inverse spinel In₂NiS₄ in Imma, #74
functional: r2SCAN+rVV10
formation energy: -0.70 eV/atom

Rb₄OCl₂ in I4/mmm, #139
functional: r2SCAN meta-GGA
formation energy: -1.70 eV/atom

RuCrBa₂O₆ in R3̄m, #166
functional: r2SCAN+U
formation energy: -2.44 eV/atom

Li11Pd4 in P-6m2
functional: r2SCAN meta-GGA
formation energy: -0.25 eV/atom

RbScS₂O₈ in P3̄m1, #164
functional: r2SCAN meta-GGA
formation energy: -2.21 eV/atom

TcWRb₂O₆ in Fm3̄m, #225
functional: r2SCAN+U
formation energy: -2.03 eV/atom

ZnBa₄S₅ in C2/m, #12
functional: r2SCAN meta-GGA
formation energy: -2.11 eV/atom

LaCa₄SbTe₄ in Cmcm, #63
functional: r2SCAN meta-GGA
formation energy: -1.82 eV/atom

Re3OsN in P-6m2
functional: r2SCAN meta-GGA
formation energy: -0.07 eV/atom

PdNaRbH₂ in P4/nmm, #129
functional: HSE06 hybrid DFT
formation energy: -0.27 eV/atom

CrInRbF₄ in Cm, #8
functional: r2SCAN+U
formation energy: -2.46 eV/atom

NbPmBa₂O₆ in I4/m, #87
functional: r2SCAN meta-GGA
formation energy: -3.33 eV/atom